hydroxylated (010) face of beta-Ga$_{2}$O$_{3}$ bearing 5.8 terminal and 5.8 bridging OH groups per square nanometer, surface O atom (bonded to H and Ga, and to Ga of the adsorbate; 0.3 Å below the adsorbate-free surface's top heavy atom) beside the adsorbed product of the step O-GaMe2* + H2O → O-GaMe(OH)* + CH4 (earlier: GaMe3 binds at O-H and loses Me as CH4), adsorbed at a surface density of 0.73 × 10¹⁴ per cm²
functional: r²SCAN on r²SCAN+rVV10 geometries
remark: the product may have lower forms
net Bader charge of the oxygen atom in the ground state: -1.28 e
net Bader charge of the core-ionized oxygen atom, core-hole charge included: -0.82 e

gas-phase ion-pair formation e⁻ + BMe2(dmp) → BMe2⁻ + dmp⁺ (rearranged) + e⁻, dmp: 3-dimethylaminopropyl
functional: r²SCAN-D4//ωB97X-D3(BJ)
remark: not checked against measurements
reaction threshold energy from thermochemistry at 0 K: 9.76 eV

Nb2N in P-31m, Sb migration by the vacancy mechanism, on Nb's site, paired with a vacancy of Nb
functional: RPBE on r²SCAN geometries
remark: not checked against measurements; activation energies built on it missed their lab check
E$_{m}$ in the (001) plane: 3.82 eV
upper limit on the migration energy for diffusion in all three dimensions: 4.13 eV
maximum saddle-point energy of the dopant-moving jumps, with the lowest dopant–vacancy pair as zero: 3.85 eV

overlayer of Al$_{2}$O$_{3}$ on (001)-oriented In$_{0.5}$Ga$_{0.5}$As terminated by arsenic atoms, As atom (bonded to 1 H at 1.50 Å, 1 Al at 2.45 Å, 1 Ga at 2.52 Å and 1 In at 2.65 Å; bonded to the added H; 1.4 Å into the In0.5Ga0.5As from the interface) at a regular As-As bond with added 2 H (charge 0; 1.2 Å into the In0.5Ga0.5As from the interface) in a stack
functional: PBEsol ΔSCF on HSE06 geometries
remark: atoms' shifts narrowly missed their lab check; one small model of the interface; the alloy is an ordered stand-in; atoms move off their sites
ΔBE(As 3d) vs. the interior average of defect-free In$_{0.5}$Ga$_{0.5}$As: 0.27 eV
As 3d initial-state shift with respect to the average binding energy in the interior of the In$_{0.5}$Ga$_{0.5}$As without the defect: -0.10 eV
final-state shift ΔE$_{fin}$(As 3d) relative to the defect-free In$_{0.5}$Ga$_{0.5}$As interior mean: 0.37 eV

antiparallel bilayer of H-WTe2 on PtS2 in AbC BaB stacking, stacking sequence read from the bottom up, capital letters denote anions, lattice-matched by strain
functional: rev-vdW-DF2
remark: not checked against measurements; sensitive to the choice of valence shells
energy relative to AbC AcA stacking: 25.25 meV per unit cell
vertical distance between the nearest atomic planes of adjacent layers: 3.161 Å

an antiparallel bilayer of GaSe-type AlSe on PtSe2 in AbC BaaB stacking, sites lettered from the bottom, anions in capitals, strained to a common lattice
functional: HSE06 on r²SCAN+rVV10 geometries
remark: not checked against measurements
valence-band maximum (VBM) energy referenced to the upper vacuum level, at a fraction 0.24 of the path from Γ to K: -5.883 eV
contribution of layer 1 from the bottom to the valence band maximum: 64 %
contribution of layer 2 from the bottom to the valence band maximum: 36 %
conduction band edge position E$_{c}$ relative to the upper vacuum level, at 0.44 of the way from the zone center to M: -4.057 eV
CBM weight on layer 1 from the bottom: 97 %
CBM weight on layer 2 from the bottom: 3 %

solid Ga(iPr-guan)2Cl, molecular crystal, sp. gr. P21/c, Z(primitive) = 4, assumed isotypic with the Al analogue
functional: PBE0-D4//rev-vdW-DF2
remark: the same calculation in rev-vdW-DF2 missed its lab check on differences between like compounds
static sublimation energy without vibrational contributions: 120.3 kJ/mol
approximate solid-to-gas enthalpy change at 298 K (static energy change − 2RT): 115.4 kJ/mol
D4 term of the sublimation energy excluding zero-point and thermal effects: 132.7 kJ/mol

indium zinc oxide (amorphous, 1 In per 3 Zn), O atom (neighbours Zn at 1.89 Å (which has 3 O), Zn at 2.07 Å (4 O), In at 2.17 Å (6 O), In at 2.26 Å (5 O); 2.56 Å from the defect) at an O vacancy (charge +2; the missing O was bonded to 1 In and 3 Zn; nearest metals Zn at 2.2 Å, Zn at 2.2 Å, In at 2.6 Å, Zn at 2.6 Å and Zn at 3.5 Å)
functional: r2SCAN meta-GGA
remark: not checked against measurements; a learned potential made the glass; without the cell's charged background, about 0.2 eV higher per unit of positive charge; with the core hole its sign may differ
initial-state ΔBE(O 1s) vs. the O mean in the defect-free film: 0.59 eV
initial-state ΔBE(O 1s) vs. the same atom without the defect: 0.55 eV

bare Cu$_{2}$O(111) surface, surface Cu atom (bonded to 2 H and O, and to C of the adsorbate; 0.6 Å below the adsorbate-free surface's top heavy atom) beside reacted AlMe2(OiPr) (split into C4H10AlO (on Cu and O) and CH3 (on O)), adsorbed at a surface density of 0.81 × 10¹⁴ per cm²
functional: PBEsol ΔSCF on r²SCAN+rVV10 geometries
remark: its lab check passed, but had no case like this; another termination may be more stable; the surface is metastable, as it has a lower form; includes a rearrangement of the slab; its calibration, in a metal, may not carry over; other products may be lower; less sure for a transition metal in a compound
Cu 2p3/2 BE (vs. E$_{vac}$ of the adsorbate-free surface, one-point calibration to experiment): 937.99 eV

monoclinic HfO2 in P21/c, Sn on Hf's site next to Sn on Hf's site, charge -1, spin 1/2, about C1 symmetry, nucleus: O with 3 Hf at 2.12 to 2.20 Å and 1 Sn at 2.36 Å, 2.36 Å from the atom with the most spin
functional: HSE06 hybrid DFT
remark: this charge is never the stable one; the sign means little, as η is near 1
nuclear quadrupole coupling constant of ¹⁷O: -0.67 MHz
EFG asymmetry parameter η: 1

o-phase Hf$_{0.5}$Zr$_{0.5}$O$_{2}$ MIM stack with TiN(111) as both electrodes, Ti atom (bonded to 2 O at 2.01 to 2.12 Å, 3 N at 2.07 to 2.16 Å and 1 Al at 2.88 Å; bonded to the added Al; in the electrode's outer plane that the polarization points towards) at Al on Zr's site (2.8 Å into the orthorhombic Hf0.5Zr0.5O2 from the electrode's outer plane that the polarization points towards) in a stack
functional: r2SCAN meta-GGA
remark: one small model of the interface; the stack's own moments are left out
ground-state net Bader charge on the titanium atom: 1.62 e

amorphous phase of In-Ga-Zn-O with 5:1:6 cation stoichiometry, O atom (bonded to 1 In, 1 Ga and 2 Zn; 2.63 Å from the defect) at an O vacancy (charge 0; the missing O was bonded to 1 In, 1 Ga and 2 Zn; nearest metals Ga at 1.4 Å, Zn at 1.6 Å, Zn at 1.7 Å, In at 2.7 Å and Zn at 3.3 Å)
functional: r2SCAN meta-GGA
remark: such values missed their lab check; a learned potential made the glass
oxygen-17 quadrupolar coupling C_Q: -2.58 MHz
EFG asymmetry parameter η: 0.62